Computed values

## La2SiO5 in P21/c, La migration by the vacancy mechanism, charge: 3, path: the easiest that leads in all three directions
r²SCAN on a learned potential's paths results
energy barrier for 3D migration: 2.22 eV